Computed values

crystal  space group  system  theory  remark  result  experimental value
triclinic GaB5N5As  P1  -  r2SCAN+D3(BJ)  -  cell parameter a 2.510 Å; lattice parameter b 6.671 Å; unit cell dimension c 9.053 Å; mass density 3.027 g cm⁻³; average nearest-neighbor distance 1.531 Å; mean nearest-neighbour distance of Ga 1.904 Å  -
HfMoN2  P-6m2  -  r²SCAN  doubtful: it includes the strain energy of another functional's geometry  formation energy from the elements -1.10 eV atom⁻¹  -
NaNCO  R3m  -  r²SCAN  -  cell parameter a 3.560 Å; unit cell dimension c 15.07 Å; mass density 1.958 g cm⁻³; average nearest-neighbor distance 1.504 Å; minimum interatomic distance 1.186 Å  a = 3.576, c = 15.1 Å, density = 1.937 g/cm³ (F5_1 type)
AlGaPAs  R3m  -  GW (G₀W₀@PBE)  -  calculated E_gap 1.87 eV  -
Ga5AsSb4  Cm  -  GGA-PBEsol  without LO-TO splitting  highest phonon wavenumber at q = 0 (without LO–TO splitting) 244 1/cm  -
(110)-oriented fluorite CaF2 surface  -  t_film = 9.4 Å  LDA  -  average nearest-neighbor distance 2.256 Å; separation of the film's two opposite outermost atomic planes 7.539 Å; minimum interatomic distance 2.205 Å  -
trigonal SrAs2O6  P-31m  Sn atom occupying an As lattice site (Sn(As)), substitution level 1/6  GGA-PBEsol  -  cell parameter a 4.998 Å; unit cell dimension c 5.395 Å; average distance from the dopant site to its 6 nearest neighbors 2.062 Å; relative change in volume per atom 3.168 %  -
(001)-oriented ε-FeSi-type NiSi surface  -  t_film = 11.3 Å  AM05  -  DOS within ~0.2 eV of E_F 0.359 states/eV per atom  -